[HSE06 on r2SCAN geometries] a-GaZnO (Ga:Zn = 1:2), Ga atom (bonded to 4 O at 1.82 to 1.89 Å), quenched, defect-free, sample ID 6 (remark: such values missed their lab check; a learned potential made the glass): ⁷¹Ga C_Q = -11.7 MHz